Calculated properties

Task: estimate the DFT (r2SCAN) result for Mg6AuBi2 (P-62m).
Answer: NN Mg–Au separation 2.76 Å and NN Mg–Bi separation 2.98 Å

Task: estimate the r2SCAN+rVV10 result for manganese platinum telluride (MnPt3Te8) (No. 166).
Answer: NN Pt–Te separation 2.68 Å and NN Mn–Te separation 2.73 Å

Q: What does r2SCAN+U give for nickel iridium oxide (NiIr2O6) (No. 150)?
A: The NN Ir–O separation is 1.95 Å and the NN Ni–O separation is 1.95 Å.

Task: estimate the DFT (r2SCAN) result for K2MgO4Si (No. 29).
Answer: NN Si–O separation 1.63 Å, NN Mg–O separation 1.93 Å and NN K–O separation 2.64 Å

Q: What does DFT (r2SCAN) give for the Mn-Ni-In compound MnNi9In2 (No. 123)?
A: The NN Mn–Ni separation is 2.49 Å, the Ni–Ni nearest-neighbor distance is 2.49 Å and the NN Ni–In separation is 2.59 Å.

Q: What does r2SCAN+rVV10 give for C10H18Cl3EuN2O5 (No. 2)?
A: The NN H–O separation is 0.97 Å, the NN H–C separation is 1.08 Å, the NN N–C separation is 1.34 Å, the NN H–Cl separation is 2.03 Å and the NN Eu–O separation is 2.37 Å.

Task: estimate the r2SCAN+rVV10 result for CeCl3F (No. 12).
Answer: NN Ce–F separation 2.18 Å and NN Ce–Cl separation 2.65 Å

Task: estimate the DFT (r2SCAN) result for cesium potassium silver fluoride (Cs3KAg2F9) (No. 164).
Answer: NN Ag–F separation 2.11 Å, NN K–F separation 2.51 Å and NN Cs–F separation 3.12 Å

Task: estimate the DFT (r2SCAN) result for Y2MgAl2 (P4/mbm).
Answer: Al–Al nearest-neighbor distance 2.64 Å, NN Mg–Al separation 2.93 Å and NN Y–Al separation 3.09 Å

Task: estimate the DFT (r2SCAN) result for the La-Au-Sn compound LaAu4Sn12 (No. 204).
Answer: NN Au–Sn separation 2.74 Å and NN La–Sn separation 3.66 Å

Q: What does DFT (r2SCAN) give for titanium manganese germanide (Ti4Mn2Ge5) (No. 72)?
A: The NN Mn–Ge separation is 2.49 Å, the NN Ti–Ge separation is 2.52 Å and the Ge–Ge nearest-neighbor distance is 2.55 Å.

Task: estimate the r2SCAN+rVV10 result for cesium silver scandium selenide (CsAg2Sc3Se6) (No. 12).
Answer: NN Ag–Se separation 2.58 Å, NN Sc–Se separation 2.66 Å and NN Cs–Se separation 3.73 Å

Q: What does DFT (r2SCAN) give for magnesium gold arsenide (Mg2AuAs) (No. 38)?
A: The NN Mg–Au separation is 2.66 Å, the NN Au–As separation is 2.67 Å and the NN Mg–As separation is 2.71 Å.

Q: What does DFT (r2SCAN) give for the Ni-Pd-Zn-Ga compound NiPdZnGa (No. 216)?
A: The NN Ni–Ga separation is 2.57 Å, the NN Ni–Zn separation is 2.57 Å and the NN Pd–Zn separation is 2.57 Å.

Q: What does DFT (r2SCAN) give for lanthanum cobalt gold germanide (LaCoAuGe2) (No. 119)?
A: The Ge–Ge nearest-neighbor distance is 2.53 Å, the NN Au–Ge separation is 2.54 Å, the NN Co–Ge separation is 2.54 Å and the NN La–Ge separation is 3.28 Å.

Task: estimate the r2SCAN+U result for sodium barium chromium fluoride (Na2Ba3Cr4F20) (No. 14).
Answer: NN Cr–F separation 1.89 Å, NN Na–F separation 2.22 Å and NN Ba–F separation 2.64 Å